Simulation summary

[DFT (LDA)] SnPt11Al4 (P4/mmm), middle pair (remark: doubtful: it includes the strain energy of another functional's geometry): pair interaction energy (negative = attractive) = 0.620 eV